AlNiPtCo (R3m); MACE-MPA-0 (machine-learned potential) (remark: without LO-TO splitting); top zone-centre optical mode 331 1/cm